First-principles data

Calculations on trigonal Rh$_2$Pt (P$\bar{3}$m1) with PBEsol yield a DOS within ~0.4 eV of E$_F$ of 1.510 states/eV per atom. With HSE06, we obtain for orthorhombic Sr$_2$SiO$_4$(001) surface (Fddd) (6.4 Å thick layer) an average distance from each atom to its closest neighbor of 1.861 angstrom, an extent of the slab's atomic coordinates along the surface normal of 4.763 angstrom and a shortest nearest-neighbor distance of 1.630 angstrom. Calculations on orthorhombic LiCuIn$_4$P$_2$S$_4$ (Pmn2$_1$) with PBEsol (remark: doubtful: the gap is so narrow that the bands may be inverted) yield a m$_e$* of 0.07 m_e. With HSE06, we obtain for W substituting for Cu in Cu2HgSnTe4 (I-42m) (1 in 8) (remark: doubtful: it includes the strain energy of another functional's geometry) a ΔE$_{sub}$ of 4.02 eV. Calculations on orthorhombic MgCdZnSe$_3$(010) surface (Imm2) (8.3 Å thick layer) with r2SCAN yield an ionization potential of 6.11 eV. With HSEsol, we obtain for the neutral point defect v$_{Sb}$ in rhombohedral Cs$_5$CuSb$_2$ (R$\bar{3}$m) (supercell of 32 atoms) a computed maximum gap around the Fermi energy of 0.586 eV, a computed HOMO-LUMO gap of 0.351 eV, a total spin magnetic moment of the cell of 1 μB and a largest local spin magnetic moment μ$_{spin}$ of 0.062 μB. Calculations on Ni5Cu3In4 (P2/m) with HSE06 yield a DOS within ~0.4 eV of E$_F$ of 0.370 states/eV per atom. Calculations on Ag substituting for In in LaZnIn (P63mc) (1 in 8) with PBEsol yield a ΔE$_{sub}$ of 0.91 eV. Calculations on the point defect Li$_{Ga}$ in tetragonal Sc$_2$ZnGa (P4/mmm) (site fraction 1/8) with PET-OMat-S (machine-learned potential) yield a ΔE$_{sub}$ of 1.30 eV. With LDA, we obtain for an ultrathin sheet of TiSnS$_3$Se a computed maximum gap around the Fermi energy of 0.440 eV and a computed HOMO-LUMO gap of 0.440 eV. Calculations on ScTi5Co6 (Immm) with r2SCAN+rVV10 yield a computed E$_g$ of 0.00 eV. Calculations on hexagonal MnSn(10$\bar{1}$0) surface (P6/mmm) (16.9 Å thick layer) with r2SCAN yield a work function Φ of 4.37 eV.